crystal	space group	functional	bulk modulus [GPa]
Cu16Cd7ZnO32	#82	r2SCAN+U	149